As₂CeRu₂ (I4/mmm), lattice fixed to that of CeRu₂P₂ | PBEsol+SOC | density of states N(E) averaged over approximately EF ± 0.2 eV 0.913 states/eV per atom
Mg3Ag2P2S (P4/mmm), at 16 GPa | r²SCAN | density of states N(E) averaged over approximately EF ± 0.2 eV 0.391 states/eV per atom
NbS (P6̄m2), (101̄0) biaxial strain, ε = +1% | GGA-PBEsol | density of states N(E) averaged over approximately EF ± 0.2 eV 0.607 states/eV per atom | Fermi velocity averaged over the Fermi surface 5.821 10⁵ m/s | energy difference ΔE with respect to the unstrained lattice 3.560 meV/atom | average in-plane normal stress (+ tensile, − compressive) 3.742 GPa
AgCu₅Ni₂ (C2/m), +2% uniaxial strain parallel to [001] | GGA-PBEsol | density of states N(E) averaged over approximately EF ± 0.2 eV 0.559 states/eV per atom | largest local magnetic moment (spin contribution) 0.000 Bohr magnetons | energy difference ΔE with respect to the unstrained lattice 2.385 meV/atom | σ_uniaxial (tensile > 0) 3.348 GPa
CoIn₃Pt₂ (P3̄m1) | GGA-PBEsol | density of states N(E) averaged over approximately EF ± 0.2 eV 0.607 states/eV per atom | spin polarization near the Fermi level -43.75 % | largest local magnetic moment (spin contribution) 1.093 Bohr magnetons | magnetocrystalline anisotropy energy (MAE, easy axis positive) -0.014 meV/atom | magnetocrystalline anisotropy energy per unit volume (positive values favor an easy axis) -0.136 MJ/m³ | orbital moment m_orb of the most strongly magnetic element 0.095 Bohr magnetons
WPt5 (P4/mmm), at 15 GPa | r²SCAN | density of states N(E) averaged over approximately EF ± 0.2 eV 1.069 states/eV per atom
Sc2TiO (P63/mmc), +1% biaxial strain in the (0001) plane | GGA-PBEsol | density of states N(E) averaged over approximately EF ± 0.2 eV 0.855 states/eV per atom | energy difference ΔE with respect to the unstrained lattice 2.311 meV/atom | average in-plane normal stress (+ tensile, − compressive) 2.539 GPa
Ni5Sn (Cmmm), +3% biaxial strain in the (001) plane, other dimensions held | r²SCAN | density of states N(E) averaged over approximately EF ± 0.2 eV 1.498 states/eV per atom | energy difference ΔE with respect to the unstrained lattice 25.08 meV/atom | average in-plane normal stress (+ tensile, − compressive) 10.65 GPa
AgIn₂Zn (R3̄m), (0001) biaxial strain, ε = +1.2% | LDA | density of states N(E) averaged over approximately EF ± 0.2 eV 0.323 states/eV per atom
CaO₆Pb₂Ru (R3̄) | HSE | density of states N(E) averaged over approximately EF ± 0.2 eV 0.183 states/eV per atom | spin polarization near the Fermi level 99.86 % | largest local magnetic moment (spin contribution) 1.544 Bohr magnetons
Al₃CuRh₄ (R3̄m) | optB88-vdW | density of states N(E) averaged over approximately EF ± 0.2 eV 0.359 states/eV per atom
As₂GaNi₇ (I4/mmm) | LDA | density of states N(E) averaged over approximately EF ± 0.2 eV 0.469 states/eV per atom
AsCuSe₄ (I4̄) | AM05 | density of states N(E) averaged over approximately EF ± 0.2 eV 0.709 states/eV per atom
AlAu₂SnY (P4/nmm) | GGA-PBEsol (remark: doubtful) | density of states N(E) averaged over approximately EF ± 0.2 eV 0.292 states/eV per atom
C₂HfMg₂V₃ (P3m1) | r²SCAN (remark: doubtful: the average over energy may be far from the value at the Fermi level itself, and can even change the other way) | density of states N(E) averaged over approximately EF ± 0.2 eV 0.676 states/eV per atom
BiTeU (P4/nmm), +3% biaxial (001) strain at constant perpendicular cell length | mBEEF | density of states N(E) averaged over approximately EF ± 0.2 eV 1.018 states/eV per atom | spin polarization near the Fermi level 79.42 % | largest local magnetic moment (spin contribution) 2.738 Bohr magnetons
AlMnRuZr (F4̄3m), +0.8% uniaxial strain parallel to [001] | LDA | density of states N(E) averaged over approximately EF ± 0.2 eV 1.089 states/eV per atom | Fermi velocity averaged over the Fermi surface 1.866 10⁵ m/s | spin polarization near the Fermi level -83.20 % | largest local magnetic moment (spin contribution) 1.707 Bohr magnetons | energy difference ΔE with respect to the unstrained lattice 0.535 meV/atom | σ_uniaxial (tensile > 0) 1.514 GPa
AgBaGaMg (R3m), +3.6% uniaxial strain parallel to [0001] | N12 | density of states N(E) averaged over approximately EF ± 0.2 eV 0.724 states/eV per atom | Fermi velocity averaged over the Fermi surface 3.637 10⁵ m/s | σ_uniaxial (tensile > 0) 1.470 GPa
In₂Lu₆O (Fm3̄m), (001) biaxial strain, ε = +2% | r²SCAN | density of states N(E) averaged over approximately EF ± 0.2 eV 0.908 states/eV per atom | energy difference ΔE with respect to the unstrained lattice 5.779 meV/atom | average in-plane normal stress (+ tensile, − compressive) 2.926 GPa
NbPSe₂Sr (P4/mmm) | LDA (remark: doubtful) | density of states N(E) averaged over approximately EF ± 0.2 eV 0.402 states/eV per atom
Al₂Co₃Cu₃ (Amm2) | GGA-PBEsol | density of states N(E) averaged over approximately EF ± 0.2 eV 0.919 states/eV per atom | spin polarization near the Fermi level -50.00 % | largest local magnetic moment (spin contribution) 0.885 Bohr magnetons
Heusler MnCo2Si (Fm-3m), +1.6% biaxial strain in the (001) plane, other dimensions held | WC | density of states N(E) averaged over approximately EF ± 0.2 eV 0.316 states/eV per atom | Fermi velocity averaged over the Fermi surface 4.960 10⁵ m/s | spin polarization near the Fermi level 99.43 % | largest local magnetic moment (spin contribution) 2.891 Bohr magnetons; vs measured: unstrained MnCo2Si (L21, Fm-3m): ordered moment = 3.6 μB (for Mn)
S₃Se₂Sn₃Te (P3m1) | r²SCAN+rVV10 | density of states N(E) averaged over approximately EF ± 0.2 eV 0.136 states/eV per atom
TaAl8 (I4/mmm), on the lattice of CrAl8 | optB86b-vdW | density of states N(E) averaged over approximately EF ± 0.2 eV 0.541 states/eV per atom
Ge₂Te₃ (P3̄1m), +1.5% uniaxial strain parallel to [0001] | HSE | density of states N(E) averaged over approximately EF ± 0.2 eV 0.304 states/eV per atom
Co₃NiRu (R3m) | r²SCAN | density of states N(E) averaged over approximately EF ± 0.2 eV 0.963 states/eV per atom | spin polarization near the Fermi level -28.57 % | largest local magnetic moment (spin contribution) 1.906 Bohr magnetons
Ga₂GePtSr (I4mm), pressure: 10 GPa | AM05 | density of states N(E) averaged over approximately EF ± 0.2 eV 0.354 states/eV per atom
ordered IrGa₀.₂Al₀.₈ (P4/mmm), +1.5% [110]/[001] shear strain | GGA-PBEsol | density of states N(E) averaged over approximately EF ± 0.2 eV 0.303 states/eV per atom | energy difference ΔE with respect to the unstrained lattice 1.172 meV/atom | shear stress σs 1.868 GPa
LiO (Fm3̄m) | LDA (VWN) | density of states N(E) averaged over approximately EF ± 0.2 eV 1.211 states/eV per atom | Fermi velocity averaged over the Fermi surface 2.585 10⁵ m/s
Sb₃Se₄ (R3̄m), [112̄0] axis strained by -3.6%, remaining dimensions unchanged | rev-vdW-DF2 | density of states N(E) averaged over approximately EF ± 0.2 eV 0.473 states/eV per atom | energy difference ΔE with respect to the unstrained lattice 6.780 meV/atom | σ_uniaxial (tensile > 0) -2.161 GPa
MnNiSc₂ (P4/mmm) | r²SCAN | density of states N(E) averaged over approximately EF ± 0.2 eV 0.914 states/eV per atom | Fermi velocity averaged over the Fermi surface 3.510 10⁵ m/s | spin polarization near the Fermi level -27.77 % | largest local magnetic moment (spin contribution) 3.816 Bohr magnetons
IrMn₃ (P6₃/mmc), pressure: 2 GPa | EV93 | density of states N(E) averaged over approximately EF ± 0.2 eV 1.078 states/eV per atom